DFT results

1. InGaZnO$_{4}$ in a low-density amorphous state at 4.75 g/cm³, O atom (bonded to 2 In and 1 Zn at 1.82 to 2.12 Å), quenched sample no. 7, free of defects: r2SCAN with semicore states (remark: such values missed their lab check; a learned potential made the glass; the sign means little, as η is near 1) ¹⁷O C_Q 2.73 MHz